Simulation summary

reaction MoH(Cp)* → MoH* + (Cp)* on Mo(111) by harmonic transition-state theory on rev-vdW-DF2 (remark: this method missed its lab check on barriers) -> log10 of the forward rate constant in s⁻¹ (200 °C) 3.1, log10 of the forward rate constant in s⁻¹ (300 °C) 4.7, log10 of the forward rate constant in s⁻¹ (400 °C) 5.9, log10 of the backward rate constant in s⁻¹ (300 °C, per site at unit coverages) 7.2